Simulation summary

| Formula | System | Functional | Average Cd–N(ring) bond length [angstrom] | d_avg(Cd–OH₂) [angstrom] | Number of hydrogen bonds donated to outer-sphere water molecules | Number of solute–outer water hydrogen bonds with the solute as acceptor |
|---|---|---|---|---|---|---|
| aqueous [Cd(C₃H₄N₂)₂(H₂O)₄]²⁺ ion | octahedral, singlet, ligand bound by 2 ring N, protonated at ring N ×2; ligand, in any protonation state: pyrazole | B3LYP-D4/C-PCM with 12 explicit outer waters | 2.310 | 2.382 | 10 | 3 |